First-principles data

According to DFT-PBE, monoclinic PbSe2Te2Zn3 (space group Cm) has a calculated band gap of 0.83 eV.
At the PET-OMAD-S (machine-learned potential) level, tetragonal Ba3S6Sc2 (space group I4/mmm) shows a formation energy of -2.07 eV per atom.